Calculated properties

Compound & Functional & Remark & Allen–Feldman thermal conductivity κ$_{AF}$ at T = 600 K [W/(m·K)] \\
\hline
amorphous Se-S-P (44 at.% S and 5 at.% P, balance Se) & r2SCAN+rVV10 & a learned potential made the glass; this method failed its lab check; its conductivities tend to be low & 0.128 \\